Calculations on SiH4* → SiH3* + H* on Mo(110) already carrying 5.3 × 10¹⁴ Cl adatoms/cm² (cell cross-section 1.12 nm^2) with harmonic transition-state theory on optB88-vdW//rev-vdW-DF2 (remark: the same calculation in rev-vdW-DF2 missed its lab check on clean surfaces' barriers; the layer rearranges into a higher form than its reference, and a lower one may exist; it may split as it lands) yield a lg(k_fwd/s⁻¹) at 200 °C of 12.8, a lg(k_fwd/s⁻¹) at 300 °C of 12.9 and a lg(k_fwd/s⁻¹) at 400 °C of 13.0.
With harmonic transition-state theory on r²SCAN+rVV10//rev-vdW-DF2, we obtain for the reaction Al(N(CH3)2)2(acac)* → Al(N(CH3)2)2* + acac* on Al/Ir-terminated IrAl(110) (acac: acetylacetonate) (remark: the same calculation in rev-vdW-DF2 missed its lab check on barriers; the saddle has no imaginary mode on a rigid slab; the barrier may be too low, as DFT didn't follow the whole path) a lg(k_fwd/s⁻¹) at 200 °C of 3.9, a lg(k_fwd/s⁻¹) at 300 °C of 5.9, a lg(k_fwd/s⁻¹) at 400 °C of 7.4, a log10 of the reverse rate coefficient in s⁻¹ per surface site at 300 °C, for unit coverages of the reacting species of 8.0 and a log10 of the reactive sticking coefficient at 300 °C of 0.0.
Calculations on the surface reaction CH2NH2_ads → CH2_ads + NH2_ads over Ru(10-15) with harmonic transition-state theory on optB88-vdW//rev-vdW-DF2 (remark: the same calculation in rev-vdW-DF2 missed its lab check on barriers) yield a lg(k_fwd/s⁻¹) at 200 °C of 3.0, a lg(k_fwd/s⁻¹) at 300 °C of 4.9, a lg(k_fwd/s⁻¹) at 400 °C of 6.2 and a log10 of the reverse rate coefficient in s⁻¹ per surface site at 300 °C, for unit coverages of the reacting species of -1.1.
With harmonic transition-state theory on optB88-vdW//rev-vdW-DF2, we obtain for CHCHCHCCH* → CHCHCHC* + CH* on the Ni/Si-terminated NiSi(010) surface (b < a < c) (remark: the same calculation in rev-vdW-DF2 missed its lab check on barriers; the surface itself rearranges) a lg(k_fwd/s⁻¹) at 200 °C of -1.9, a lg(k_fwd/s⁻¹) at 300 °C of 0.6, a lg(k_fwd/s⁻¹) at 400 °C of 2.4 and a log10 of the reverse rate coefficient in s⁻¹ per surface site at 300 °C, for unit coverages of the reacting species of -3.4.